Computed values

- LuScHf2Ge8 in Cm: r²SCAN+SOC N(E) within ~0.4 eV of EF 0.274 states/eV per atom